Formula	Case	Functional	Remark	Result
thermal ALD of Ir on Ir(111) from Ir(acac)(CO)2, then NH3	doses: 10 Pa for 2 s then 100 Pa for 10 s, with 5 s purges, acac: acetylacetonate	a mean-field microkinetic model on rev-vdW-DF2 (worse than guessing on published processes)	this model missed its lab check; the model has no sink for the precursor's carbon, so any that stays limits growth; self-limited growth, with solid C favoured	net Ir deposition per ALD cycle at 300 °C 1.7 atoms/nm²
thermal atomic layer deposition of IrSi from sequential IrCl(CO)3 and Si3H8 pulses on the silicon-terminated IrSi(011) surface (lattice parameters b < a < c)	doses: 10 Pa for 2 s then 100 Pa for 10 s, with 5 s purges	a mean-field microkinetic model on RPBE//rev-vdW-DF2 (worse than guessing on published processes)	this model missed its lab check; growth from the precursor alone may be false; the model has no sink for the precursor's carbon, so any that stays limits growth; some by-products' volatility is assumed; self-limited growth, off the film's composition; the amount may depend on the film's assumed reach	net Ir deposition per ALD cycle at 400 °C 6.3 atoms/nm²; net Si deposition per ALD cycle at 400 °C 0.95 atoms/nm²